Computed values

Task: estimate the r2SCAN result for a Ga atom (bonded to 4 O; 3.79 Å from the defect) at interstitial H (charge -1; as H on metal; nearest metals Zn at 1.7 Å, Zn at 1.7 Å, In at 3.0 Å, In at 3.2 Å and Ga at 3.3 Å) in amorphous In-Ga-Zn oxide (In:Ga:Zn = 3:1:2) (remark: not checked against measurements; a learned potential made the glass; the structure isn't a minimum in HSE06; usually not the lowest form at this charge; includes a lasting rearrangement of the glass; without the cell's charged background, about 0.2 eV higher per unit of positive charge; with the core hole its sign may differ).
Answer: initial-state Ga 1s binding-energy shift (relative to its element's mean in the defect-free film) 0.16 eV and initial-state Ga 1s binding-energy shift (relative to the same atom without the defect) 0.04 eV

Q: What does ωB97X-D3(BJ) give for the post-reaction complex of the gas-phase protolysis IrF6 + HCOOH → Ir(HCOO)F5 + HF (quartet spin state)?
A: The Ir-F distance (bond that the reaction breaks) is 3.59 Å, the Ir-F Mayer bond order (bond that the reaction breaks) is 0.02, the H-O distance (bond that the reaction breaks) is 3.66 Å, the H-O Mayer bond order (bond that the reaction breaks) is 0.00, the Ir-O distance (bond that the reaction forms) is 2.06 Å and the Ir-O Mayer bond order (bond that the reaction forms) is 0.47.

Task: estimate the r2SCAN result for molybdenum (Mo) in Im-3m, no. 229 (isotropic in-plane tensile strain, (100) orientation, out-of-plane lattice spacing optimized).
Answer: strain energy (at 9% biaxial strain) 341.4 meV/atom, strain energy (at 9.5% biaxial strain) 371.1 meV/atom and strain energy (at 10% biaxial strain) 398.3 meV/atom

Task: estimate the CCSD(T)//ωB97X-D3(BJ) result for the WHCl2⁻ + Cl dissociation channel of electron attachment to an isolated WHCl3 molecule (remark: not checked against measurements).
Answer: thermochemical threshold energy at 0 K 2.41 eV

Task: estimate the HSE06 (relaxed in HSE06) result for interstitial O in amorphous In-Ga-Zn-O with an In:Ga:Zn atomic ratio of 3:2:1 (at a site where it rests at charge 0 as a peroxide ion, with O bonded to In at 2.13 Å, and O bonded to In at 2.26 Å, In at 2.36 Å, In at 2.37 Å) (remark: a learned potential made the glass; not checked against measurements, and a related check on crystals missed; one site in one model).
Answer: effective correlation energy U -1.47 eV

Task: estimate the detailed balance with unit sticking on rev-vdW-DF2 result for cod adsorbed on Al-terminated θ-CuAl2(001) (cod: 1,5-cyclooctadiene) (remark: this method missed its lab check on binding energies).
Answer: log10 of the desorption rate constant in s⁻¹ (200 °C) 4.4, log10 of the desorption rate constant in s⁻¹ (300 °C) 6.8 and log10 of the desorption rate constant in s⁻¹ (400 °C) 8.3

Q: What does RPBE on r2SCAN geometries give for substitutional Co on the Pt site at the maximum of the generalized stacking fault energy (GSFE) curve for 1/6[11-2] slip on the (111) plane in platinum (Pt) in Fm-3m, no. 225 (remark: not checked against measurements)?
A: The segregation energy (on the site nearest the fault plane, negative if bound) is 0.074 eV and the segregation energy (on the lowest site near the fault, negative if bound) is -0.027 eV.

Task: estimate the r2SCAN + T-matrix and Boltzmann transport result for C_O in monoclinic gallia (triply coordinated O position with two Ga neighbors on tetrahedral sites, C shifts off-site during optimization, much like an interstitial next to a vacancy, +4 charged defects at 1×10²⁶ m⁻³, no scattering by free electrons or holes) (remark: this method missed its lab check on dopants that give free carriers; the defect's scattering is probably a little low; rough, as a distortion around the defect is nearly unstable).
Answer: mean phonon-defect scattering rate from the force-constant change alone (1.5 THz) 97 ns⁻¹, mean phonon-defect scattering rate from the force-constant change alone (2 THz) 290 ns⁻¹, mean phonon-defect scattering rate from the force-constant change alone (3 THz) 310 ns⁻¹, mean phonon-defect scattering rate from the force-constant change alone (4 THz) 240 ns⁻¹ and mean phonon-defect scattering rate from the force-constant change alone (6 THz) 210 ns⁻¹

Q: What does r2SCAN+rVV10 give for MoF6/a-InGaZnO4, clean amorphous surface (coverage 0.86 × 10¹⁴ cm⁻², molecular state) (remark: partly dissociated, with a bond stretched by over 18%; one small patch, and a learned potential made the glass; a bond of the surface opens)?
A: The shortest bond from adsorbate F to surface Zn is 2.18 Å, the shortest bond from adsorbate F to surface Ga is 1.83 Å, the shortest bond from adsorbate Mo to surface O is 1.77 Å and the largest change in Mo-F bond length on adsorption is 0.456 Å.

Q: What does G0W0 from r2SCAN + r2SCAN relaxation energies give for C_i in diamond-cubic germanium in Fd-3m, no. 227 (remark: an unsure finite-size correction; a lower state may be missing; spin-orbit coupling matters here, and is left out; a charge may not be stable; not converged with the cell's size; not checked against measurements)?
A: The transition level above valence band (0/-1) is 0.52 eV.

Q: What does optB88-vdW//rev-vdW-DF2 give for the reaction Rh(acac)(CO)2(g) + 6 H2O(g) → Rh(s) + 3 CO2(g) + 4 CO(g) + 19/2 H2(g) (acac: acetylacetonate) (remark: this method missed its lab check, putting depositions too far uphill)?
A: The electronic reaction energy is 6.79 eV, the reaction free energy with each gas at 1 bar (200 °C) is -0.76 eV, the reaction free energy with each gas at 1 bar (300 °C) is -1.93 eV and the reaction free energy with each gas at 1 bar (400 °C) is -3.11 eV.

Q: What does r2SCAN+rVV10 with HSE06 band edges + a hydrogenic model with r2SCAN's band mass give for Cu_Ge in orthorhombic germanium monoselenide (optimal growth conditions for doping, Cu at -0.21 eV and Ge at 0 eV on a chemical-potential scale where the pure elements are 0) (remark: not checked against measurements)?
A: The formation energy with Fermi level at valence band top (charge 0) is 1.08 eV.

Task: estimate the r2SCAN+rVV10 result for La-doped tetragonal (P42/nmc) Hf0.5Zr0.5O2 with La on 18.8% of cation sites and compensating vacancies on 4.69% of O sites (fully relaxed, single Hf13Zr13La6O61 SQS) (remark: the tetragonal cell is distorted, and is tetragonal only on average; nearer to cubic than to tetragonal).
Answer: effective coordination number of O 3.3 and mean bond length of O 2.168 Å

Q: What does r2SCAN give for S bound to the Al vacancy in cobalt monoaluminide (CoAl) in Pm-3m, no. 221 (S coordination: 8 Co + 6 Al) (remark: run without spin, though r2SCAN would give the crystal moments)?
A: The shortest S-Co distance is 2.34 Å, the shortest S-Al distance is 2.90 Å and the distance of S from the nearest ideal Al site (a vacated one) is 0.00 Å.

Q: What does rev-vdW-DF2//r2SCAN+rVV10 give for the reaction O-H* + HfCpCl3 → O-Hf(C5H5)Cl2* + HCl (HfCpCl3 = trichloro(cyclopentadienyl)hafnium) on hydroxylated m-ZrO2(-111) surface (4.5 bridging OH/nm²) (simulation cell cross-section 1.33 nm²) (remark: r2SCAN+rVV10 missed its lab check on barriers; a higher saddle may lie on the way; an unconfirmed saddle)?
A: The transition-state energy (relative to the separated reactants) is -1.08 eV.

Task: estimate the PBE0-D3(BJ) result for the gas-phase reaction InH2(OiPr) → InH(OiPr) + H.
Answer: In-H distance to the leaving ligand in the reactant 1.715 Å, total Wiberg-Mayer bond order to the leaving ligand 0.91, relaxed force constant of the bond that breaks 193 N/m, Bader charge on the leaving ligand in the reactant -0.34 e and electronic dissociation energy to unrelaxed fragments 295 kJ/mol